formula	space group	functional	calculated direct band gap [eV]
LaLuCu2O2S2	P4mm	DSH+SOC	2.925